DFT results

formula & case & theory & remark & ΔBE(Mg 2p3/2) vs. the substrate peak [eV] \\
\hline
clean MgO(100) slab & surface Mg atom (bonded to 5 O, and to Cl of the adsorbate; 0.2 Å above the adsorbate-free surface's top heavy atom) beside reacted HCl (split into Cl (on Mg) and H (on O)), adsorbate coverage of 0.71 per nm² & PBEsol ΔSCF on r2SCAN+rVV10 geometries & its lab check passed, but had no case like this; other products may be lower & 0.69 \\